Calculated properties

Task: estimate the transition-state theory on rev-vdW-DF2//r2SCAN+rVV10 result for the reaction AsH3 → AsH2* + H* (with the H going to the surface's O, opening one of the surface's Si-O bonds) on amorphous SiO₂ with 4.1×10¹⁴ OH/cm² (supercell area 1.45 nm², p_gas = 10 Pa) (remark: this method missed its lab check on sticking probabilities; one patch of a glass that a learned potential made; the slab has a lower form).
Answer: Arrhenius activation energy of the reaction from the adsorbed state (250 °C) 2.11 eV, log10 of the rate constant of the reaction from the adsorbed state in s⁻¹ (250 °C) -8.3, log10 of the reverse rate constant in s⁻¹ (250 °C) 3.1 and log10 of the forward rate per site in s⁻¹, ignoring the reverse reaction (250 °C) -15.8

Task: estimate the LC-ωPBE-D3(BJ)/SMD//B3LYP-D4 result for aqueous Si-Ge scission with F⁻ as the etching species (SiH₂(GeH₃)-GeH₃ cluster for SiGe) (explicit solvation by 3 further H2O, 1 mol dm⁻³ etchant, associative mechanism as an alternative to the lowest route found) (remark: this method missed its lab check; rough, as a constrained structure stands in for a saddle; ωB97M-V's barriers for Ge and SiGe are far above those from measured etch rates).
Answer: Gibbs energy barrier at 25 °C (largest rise from the reactants or any minimum reached first) 102.6 kJ/mol

Q: What does PBE0-D3(BJ)//ωB97X-D3(BJ) give for the gas-phase dissociative electron attachment e⁻ + ZrF3 → ZrF2 + F⁻ (remark: not checked against measurements; a ground state's spin is unsure)?
A: The thermochemical threshold energy at 0 K is 3.55 eV.

Task: estimate the r²SCAN result for an O atom (bonded to 2 In and 2 Zn; 2.78 Å from the defect) at an O vacancy holding one H (charge -1; as H on metal; the missing O was bonded to 1 In, 1 Ga and 2 Zn; nearest metals Zn at 2.0 Å, In at 2.1 Å, Zn at 2.3 Å, Ga at 2.4 Å and Zn at 2.9 Å) in In-Ga-Zn oxide (amorphous, 5:1:6 metal atomic ratio) (remark: such values missed their lab check; a learned potential made the glass; it may ionize in a larger cell; metals trap two of the electrons, and in HSE06 such forms are almost never as stable as charge +1).
Answer: quadrupole coupling C_Q of ¹⁷O 1.68 MHz and field-gradient asymmetry η 0.86

Task: estimate the r²SCAN result for a Ga atom (bonded to 4 O; 3.13 Å from the defect) at an O vacancy holding two H (charge 0; as two H on metals; the missing O was bonded to 3 In and 1 Ga; nearest metals Ga at 1.9 Å, In at 2.3 Å, In at 2.4 Å, In at 2.8 Å and In at 3.6 Å) in underdense amorphous InGaZnO₄ of density 5.53 g/cm³ (remark: not checked against measurements; a learned potential made the glass; includes a lasting rearrangement of the glass; with the core hole its sign may differ).
Answer: initial-state Ga 1s binding-energy shift (relative to its element's mean in the defect-free film) 0.01 eV and initial-state Ga 1s binding-energy shift (relative to the same atom without the defect) -0.06 eV

Task: estimate the r²SCAN result for a self-supporting film (orientation (001), thickness 3.13 nm) of MoSi₂ (moly disilicide) (I4/mmm) (24 atomic layers thick, terminated on each side by Si 1.29 Å above the next Mo plane before relaxation, current in the [010] direction at 300 K) (remark: not checked against measurements).
Answer: ballistic conductance per width 6.75 G₀/nm, ballistic conductance per cross-sectional area 0.167 ×10¹⁵ S/m², ratio to the bulk's ballistic conductance per area 1.54 and ratio to the bulk's conductivity (at the same constant relaxation time) 1.38

Q: What does HSE give for molybdenum at the cerium position in ceria (cerium(IV) oxide) (Fm3̄m) (remark: a further charge may be stable)?
A: The highest stable charge is 2 e and the lowest stable charge is 0.00 e.

Q: What does r²SCAN give for an O atom (bonded to 2 Ga and 2 Zn; 3.00 Å from the defect) at an O vacancy holding one H (charge -1; as H on metal; the missing O was bonded to 2 Ga and 2 Zn; nearest metals Ga at 1.8 Å, Ga at 2.2 Å, Zn at 2.4 Å, Zn at 2.6 Å and Zn at 2.9 Å) in In-Ga-Zn oxide (amorphous, 1:3:6 metal atomic ratio) (remark: such values missed their lab check; a learned potential made the glass; metals trap two of the electrons, and in HSE06 such forms are almost never as stable as charge +1)?
A: The quadrupole coupling C_Q of ¹⁷O is 2.86 MHz and the field-gradient asymmetry η is 0.83.

Q: What does ωB97M-V without VV10//ωB97X-D3(BJ) give for gaseous SiH2(PH3) (name: dihydrido(phosphine)silicon) (remark: not checked against measurements)?
A: The mean static electronic polarizability is 10.3 Å³.

Q: What does HISS give for a Si dangling bond (backed by two Si and one Ge, a centre of the Pb family) near the interface of SiO₂ on Si₀.₇₅Ge₀.₂₅(001) strained to the silicon lattice (0.9 Å into the Si0.75Ge0.25 from interface 1, total charge 0, reaction: Si-H + H2O → Si-OH + H2) (remark: one path at one site in one model; an end point may not be fully relaxed; the reactants have a lower arrangement; not checked against measurements)?
A: The forward barrier is 1.60 eV and the reaction energy (final less initial state) is -0.37 eV.

Task: estimate the HSE06 on r2SCAN geometries result for an O atom (bonded to 1 Ga and 3 Zn; to 1 Ga and 2 Zn without the defect; 2.58 Å from the defect) at an O vacancy holding two H (charge 0; as two H on metals; the missing O was bonded to 1 In, 1 Ga and 2 Zn; nearest metals In at 1.9 Å, Zn at 2.4 Å, Zn at 2.4 Å, Ga at 2.7 Å and Zn at 3.4 Å) in In-Ga-Zn oxide (amorphous, 1:1:2 metal atomic ratio) (remark: such values missed their lab check; a learned potential made the glass; includes a lasting rearrangement of the glass).
Answer: quadrupole coupling C_Q of ¹⁷O 2.39 MHz

Task: estimate the r2SCAN+rVV10 result for hydroxylated MgO(111), with 13.1 bridging OH per nm², after replacing 3.3 OH per nm² by Cl (0.92 nm² cell).
Answer: shift of the vacuum level from the unmodified surface (against the potential deep in the slab) 2.29 eV

Task: estimate the r2SCAN+rVV10 result for a free-standing (011) film of 8 cation layers cut from polar orthorhombic (Pca21) ZrO2 (polar axis c, 1×2 cell, with 3 × (F⁻ added on the positive face and O replaced by F on the negative face) per 76 Å² cell) (remark: not checked against measurements; it may have no barrier to the lower form; only metastable).
Answer: spacing between cation layers 1 and 2 (counted from the polarization's positive face) 1.465 Å, spacing between cation layers 2 and 3 (counted from the polarization's positive face) 1.897 Å, spacing between cation layers 3 and 4 (counted from the polarization's positive face) 1.719 Å, spacing between cation layers 4 and 5 (counted from the polarization's positive face) 1.780 Å, spacing between cation layers 5 and 6 (counted from the polarization's positive face) 1.788 Å and spacing between cation layers 6 and 7 (counted from the polarization's positive face) 1.823 Å

Q: What does HSE give for LiIn (Fd3̄m) (structure optimized with r2SCAN) (remark: the lattice has imaginary phonons at 295 K in one or more functionals)?
A: The product ρλ of resistivity and mean free path (constant mean free path) is 46.1 ×10⁻¹⁶ Ω m².

Task: estimate the PBEsol ΔSCF on r2SCAN+rVV10 geometries result for an N atom (in C6H18N3Ti; bonded to 2 C and Ti, and to Ru of the surface) of the adsorbed product of the step Ti(NMe2)4 → Ti(NMe2)3* + NMe2* on (2×2)-O/Ru(0001) (0.25 ML, hcp hollow) (adsorbed at a surface density of 0.99 × 10¹⁴ per cm²) (remark: its lab check passed, but had no case like this; the product may have lower forms).
Answer: core-level N 1s binding energy (from the Fermi level, calibrated to one measured line) 398.33 eV

Task: estimate the r2SCAN with semicore states result for a Zn atom (bonded to 4 O at 1.87 to 2.30 Å) in amorphous In-Zn oxide (In:Zn = 1:1) (defect-free, quenched sample 3) (remark: such values missed their lab check; a learned potential made the glass; the sign means little, as η is near 1).
Answer: quadrupole coupling C_Q of ⁶⁷Zn 42.8 MHz

Task: estimate the RPBE//rev-vdW-DF2 result for SiCl3F adsorbed on Ru/Si-terminated CsCl-type RuSi(110) (remark: the same calculation in rev-vdW-DF2 missed its lab check).
Answer: adsorption energy (negative if bound) 0.32 eV and formation energy (against HF(g), SiH4(g), HCl(g) and H2(g)) -2.90 eV

Task: estimate the ωB97M-V/SMD//B3LYP-D4 result for the second intermediate in the aqueous cleavage of the Si-O bond of Si(OH)2F-OSiH3 (a cluster model of SiO2) by water (helped by NH4⁺) (3 further explicit waters, etchant at 1 mol/L, associative path; at this point: adduct).
Answer: Si-O Wiberg bond order (bond to the leaving group) 0.63, intrinsic atomic orbital charge on the central Si 1.91 e and intrinsic atomic orbital charge on the leaving O -1.01 e

Q: What does optB88-vdW//rev-vdW-DF2 give for the reaction Ir(MeCp)(cod)(g) + 9/2 CH3CH(CH3)OH(g) → Ir(s) + 9/2 CH3C(CH3)O(g) + 7 C2H4(g) (cod: 1,5-cyclooctadiene) (remark: this method missed its lab check, putting depositions too far uphill)?
A: The electronic reaction energy is 4.54 eV, the reaction free energy with each gas at 1 bar (200 °C) is -1.59 eV, the reaction free energy with each gas at 1 bar (300 °C) is -2.71 eV and the reaction free energy with each gas at 1 bar (400 °C) is -3.83 eV.

Task: estimate the r2SCAN ΔSCF on r2SCAN+rVV10 geometries result for a B atom (in B2H6; bonded to 4 H) of reacted B2H6 (rearranged) on clean (100) surface of germanium with p(2×2) ordering of buckled dimers (adsorbed at a surface density of 0.78 × 10¹⁴ per cm²) (remark: its lab check passed, but had no case like this; other products may be lower).
Answer: core-level B 1s binding energy (from the vacuum level of the adsorbate-free surface, calibrated to one measured line) 193.68 eV

Task: estimate the HSE result for wurtzite Al0.67Sc0.33N with Hf on 12.5% of the cation sites and compensating vacancies on 4.17% of the cation sites (stress-free, one quasi-random Al24Sc16Hf6N48 cell).
Answer: static permittivity perpendicular to c (at fixed strain) 9.91 and static permittivity along c (at fixed strain) 19.07

Q: What does r2SCAN+rVV10 give for the reaction Ru(tmm)(CO)3 → Ru(tmm)(CO)2* + CO (Ru(tmm)(CO)3 = tricarbonyl(trimethylenemethane)ruthenium) at a full inhibitor layer of acetylacetone (enol) (bound by Hacac + OH* → C5H7O2* + H2O; 3.6 per nm²), less one molecule per cell, on amorphous Al₂O₃ with 7.2×10¹⁴ OH/cm² (supercell area of 1.11 nm²) (remark: not checked against measurements; one patch of a glass that a learned potential made; the slab has a lower form)?
A: The reaction energy (from the separated reactants to the adsorbed products) is 1.44 eV and the reaction energy (from the separated reactants to the separated products) is 1.51 eV.

Task: estimate the r²SCAN result for the P63mc phase of ZnO incorporating 2.6×10²¹ Y atoms per cm³ in place of 6.25% of its Zn atoms (neutral dopants in a periodic supercell, undoped r2SCAN lattice parameters) (remark: not checked against measurements).
Answer: change from spin-orbit coupling in the Fermi level's depth in the band (undoped host with as many electrons in rigid bands) 0.000 eV

Q: What does PBEsol ΔSCF on r2SCAN+rVV10 geometries give for a C atom (bonded to 2 C and F; one of 2 alike) of intact adsorbed hexafluorobutadiene on bare NiSi(010), in the setting Pnma, whose b is the shortest axis (coverage 0.89 per nm²) (remark: not checked against measurements; the thin slab distorts; the surface is metastable, as it has a lower form; at best metastable, as a reacted form is lower)?
A: The core-level C 1s binding-energy shift (relative to C bonded to 2 C and F in gaseous C4F6, after adding the adsorbate-free surface's work function) is -2.88 eV.

Q: What does transition-state theory on PBEsol with r2SCAN+rVV10's prefactor give for a single Mo adatom at a B step (with a triangular microfacet) of Cu(111) (remark: the same calculation in r2SCAN+rVV10 missed its lab check on barriers; the adatom is metastable, as it's lower once it enters or rearranges the surface; the prefactor is assumed, and may be tenfold off; only a scale, as the barrier is under 3 kT)?
A: The rate per path of descending the step by exchange (25 °C) is 8.6e+10 s⁻¹, the rate per path of descending the step by exchange (100 °C) is 1.4e+11 s⁻¹, the rate per path of descending the step by exchange (250 °C) is 2.3e+11 s⁻¹ and the rate per path of descending the step by exchange (400 °C) is 3.1e+11 s⁻¹.

Q: What does rev-vdW-DF2 give for the surface reaction CH₂CHC(O)CHCHC_ads → CH₂CHC(O)CHCC_ads + H_ads on single-crystal Rh(211) (remark: not checked against measurements)?
A: The reaction energy (each species adsorbed separately) is 0.11 eV.

Task: estimate the ωB97X-D3(BJ) result for an intermediate of the gas-phase reaction MoOF4 + HOSiH2OSiH2OH → MoO(OSiH2OSiH2OH)F3 + HF (singlet, whose only reacting bonds are the old H-O and the new H-F, off the path; path: proton relay through the neighboring OH; second reactant: a molecular model of a pair of neighbouring silanols; surface modeled: silica).
Answer: Mo-O distance (bond that the reaction forms) 2.41 Å, Mo-O Mayer bond order (bond that the reaction forms) 0.26, H-F distance (bond that the reaction forms) 0.95 Å, H-F Mayer bond order (bond that the reaction forms) 0.89, H-O distance (bond that the reaction forms) 3.67 Å and H-O Mayer bond order (bond that the reaction forms) 0.00

Task: estimate the HSE06 on r2SCAN geometries result for SnO2 (P42/mnm) with Nb on 6.25% of the Sn sites (1.7×10²¹ cm⁻³) (periodic array of neutral dopants, at the undoped r2SCAN lattice, no spin-orbit coupling) (remark: not checked against measurements; other states lie between the host-like edges).
Answer: calculated gap between the doped cell's filled and empty bands (at the sampled k-points) 0.055 eV

Task: estimate the HSE06 ΔSCF result for an In atom (bonded to 5 O at 2.06 to 2.33 Å; 2.2 Å from the defect's centre; 1.1 Å into the amorphous In3GaZn2O8 from the interface) at an O vacancy with added 2 H (charge +4; 0.3 Å into the amorphous In3GaZn2O8 from the interface) in a stack of a-Al₂O₃/a-In₃GaZn₂O₈ stack (remark: atoms' shifts narrowly missed their lab check; one small model of the interface; includes a wider rearrangement of the stack; the passivant doesn't stay bonded at the defect; a lower structure may be missing).
Answer: core-level In 3d binding-energy shift (relative to the same atom without the defect) 0.50 eV

Q: What does PBEsol + dilute-defect thermodynamics with r2SCAN vibrations give for a silicon-on-titanium antisite defect in TiSi₂ (titanium disilicide) (Cmcm) (remark: not checked against measurements)?
A: The log10 of the equilibrium concentration per lattice site at 400 °C (stoichiometric crystal) is -17.2, the log10 of the equilibrium concentration per lattice site at 400 °C (0.2 at.% excess Si) is -9.2 and the log10 of the equilibrium concentration per lattice site at 400 °C (0.2 at.% excess Ti) is -29.9.

Task: estimate the optB88-vdW on rev-vdW-DF2 geometries result for an ordered monolayer of the sulfonic acid C12H26O3S (R-SO3H → RSO3* + ½ H2, R = dodecyl) on pristine (0001) facet of Co (molecular coverage 3.81 nm⁻², 1 per periodic cell) (remark: not checked against measurements).
Answer: reaction energy per molecule (from the uncoated surface and the gas, negative if favourable) -2.69 eV

Q: What does r²SCAN give for an In atom (with a share of the trapped electrons; neighbours O at 2.13, 2.15 and 2.36 Å; nearest metal Ga at 2.79 Å; 1.96 Å from the defect) at an O vacancy holding one H (charge -1; as H on metal; the missing O was bonded to 2 In and 1 Ga; nearest metals Ga at 1.5 Å, In at 2.0 Å, In at 2.4 Å, Ga at 3.0 Å and Ga at 3.4 Å) in indium gallium oxide (amorphous, 1 In per 2 Ga) (remark: such values missed their lab check, which had only other elements; a learned potential made the glass; metals trap two of the electrons, and in HSE06 such forms are almost never as stable as charge +1; the sign means little, as η is near 1)?
A: The quadrupole coupling C_Q of ¹¹⁵In is -392 MHz and the field-gradient asymmetry η is 1.